Simulation summary

Calculations on a (001) slab of tetragonal Ba3Lu2O7 (I4/mmm) (outermost layer O, subsurface Ba) with r²SCAN yield a surface energy of 0.54 J/m².
Calculations on the (0001) surface of CoPtO2 (R-3m) (ending in O over Co) with r2SCAN+U yield a work function of 8.44 eV.
With HSE06, we obtain for Al_Zn in tetragonal Zn3P2S8 (P-4n2) (Wyck. 4h, x/a = 0, y/b = 0.5, z/c = 0.02) a charge-state transition level (1+/1−) referenced to the VBM of 2.42 eV, a charge-state transition level (1+/1−) under the CBM of 1.03 eV, a charge-state transition level (1−/2−) referenced to the VBM of 3.19 eV, a charge-state transition level (1−/2−) under the CBM of 0.27 eV, a charge-state transition level (2−/3−) referenced to the VBM of 3.43 eV and a charge-state transition level (2−/3−) under the CBM of 0.02 eV.
Calculations on Ca_Rb in orthorhombic RbOH·H2O (Cmc2_1) (growth conditions most conducive to defect formation) with r2SCAN with HSE06 band edges yield a formation energy in the +1 charge state with the Fermi level at the valence band maximum of -2.19 eV, a formation energy in the 0 charge state with the Fermi level at the valence band maximum of 3.80 eV and a formation energy in the -1 charge state with the Fermi level at the valence band maximum of 10.17 eV.
Calculations on the (010) surface of Sr2YGaTe5 (Cmc21) (ending in YTe over Te, from the bulk band edges) with HSE06 yield an electron affinity χ of 4.14 eV.
Calculations on diffusion of interstitial S in zincblende BAs (q=0) with RPA+ on HSE06's orbitals (remark: this method missed its lab check) yield a barrier to long-range migration in 3D of 1.11 eV.
Calculations on S_i in tetragonal ordered Cd0.5Zn0.5S (P-4m2) with r2SCAN with HSE06 band edges yield a charge-state transition level (1+/0) referenced to the VBM of 0.52 eV and a charge-state transition level (1+/0) under the CBM of 2.02 eV.
With r²SCAN, we obtain for a disordered solid solution of Co21GeWB6 (Fm-3m) a cell volume per atom of 9.7 Å³/atom.
With HSE06, we obtain for Mo migration by the interstitial mechanism in Ga2O3 (C2/m) (β-phase, charge +2, unpaired electrons: 2) (remark: In r2SCAN a form with the displaced host atom further from the guest, or the host further rearranged, lies up to 0.3 eV below the lowest compact form) a [0 1 0] migration barrier of 1.34 eV.
With r²SCAN, we obtain for neutral V_In in monoclinic Y4In2O (P2_1/m) (2e site (0.69, 0.25, 0.03), under In-rich conditions) an unrelaxed formation energy E_f of 2.60 eV and a change in total magnetic moment of 1.8 Bohr magnetons.
Calculations on a disordered solid solution of Sr2.688Ba0.312GeO (Pnma) with r2SCAN+rVV10 yield a mean nearest-neighbor Ba–O bond distance of 2.67 angstrom and a mean nearest-neighbor Sr–O bond distance of 2.55 angstrom.
Calculations on Li_Sr in scheelite-type SrCrO4 (growth conditions most conducive to defect formation) with r2SCAN with HSE06 band edges yield a defect formation energy E^f for a mid-gap Fermi level of 1.95 eV.
Calculations on a disordered solid solution of Sr0.267Y0.733Ge (Cmcm) with r²SCAN yield a mixing enthalpy ΔH_mix of 60.4 meV per atom, a regular-solution coefficient of the mixing energy of 0.617 eV per shared site, a volumetric mass density of 5.55 g/cm3 and a unit-cell volume increase over the Vegard value of -0.7 %.
Calculations on a random alloy of BaCaCuO3 (Immm) with HSE06 yield a calculated energy gap of 2.78 eV.
Calculations on a (100) slab of cubic Mg4P6ON12 (I-43m) (outermost layer half a layer of P, subsurface Mg2N4, from the bulk band edges) with HSE06 yield an E_vac − E_VBM of 7.08 eV.
With r²SCAN, we obtain for a (10-11) slab of hexagonal MnCu4In (P6_3mc) (outermost layer Mn, subsurface 2 Cu and, on the other side, outermost layer MnCu, subsurface Cu) a mean specific surface energy of 1.53 J/m² and a mean tensile surface stress τ (in-plane average) of 0.7 N/m.